| formula | symmetry | case | theory | remark | surface energy [J/m2] | lab value |
|---|---|---|---|---|---|---|
| cesium silicide CsSi | Cmcm | (0 0 1) slab, 9.7 Å thick film | SCAN | doubtful: it includes the strain energy of another functional's geometry | 0.32 | - |
| Bi₄PO₄Cl(0 1 0) | C2/m | 5.8 Å thick film | PBE | - | 0.54 | - |
| tin platinum telluride SnPtTe₄ | C2/m | (1 0 0) slab, 5.5 Å thick film | PBEsol | - | 0.15 | - |
| barium nickel phosphide BaNi₂P₂ | I4/mmm | (1 0 0) slab, 5.9 Å thick film | LDA | doubtful: it includes the strain energy of another functional's geometry | 1.12 | - |
| GaAl4P5 | R3m | (11-20) surface, 3.9 Å film | PET-OMAD-S (machine-learned potential) | - | 0.82 | - |
| TaNb₃Mo₂ intermetallic | P3̄m1 | (112̄0) slab, 9.1 Å thick film | PBEsol | - | 2.66 | - |
| cobalt indium antimonide Co₂InSb | P2₁ | (1 0 0) slab, 4.9 Å thick film | PBEsol | - | 0.85 | - |
| Ba₂Sn intermetallic | Pnma | (0 1 0) slab, 11.4 Å thick film | MACE-MPA-0 (machine-learned potential) | - | 0.39 | - |
| chromium platinum telluride CrPtTe₄ | P3̄m1 | (101̄0) slab, 3.4 Å thick film | PBEsol | - | 0.50 | - |
| calcium cadmium phosphide CaCd₂P₂ | P3̄m1 | (112̄0) slab, 8.6 Å thick film | PBEsol+D3(BJ) | doubtful: it includes the strain energy of another functional's geometry | 1.14 | - |
| 4H-Ag(0001) | - | 16.3 Å thick film | PBE+D4 | doubtful: it includes the strain energy of another functional's geometry | 1.27 | Ag (Fm-3m): mean surface energy = 1.14 J/m² (crystal-vapor) |
| Pb₅Se₃Te₂(1 0 0) | C2/m | 12.7 Å thick film | LDA | doubtful: it includes the strain energy of another functional's geometry | 0.49 | - |